MgZnO$_2$ (space group Cm), Cm configuration, 44% heteroatomic pairs | rigid-ion Morse (force field) | total energy with respect to the Cm configuration with 56% unlike-atom pairs 0.503 meV atom⁻¹
GaAlN$_2$ (space group P3m1) | GGA-PBE | total energy with respect to the Cm configuration with 56% unlike-atom pairs 3.937 meV atom⁻¹